| Compound | Space group | Functional | Formation energy [eV per atom] |
|---|---|---|---|
| Pt2CdAl | P4/mmm | r2SCAN+D3(BJ)-ATM+SOC | -0.77 |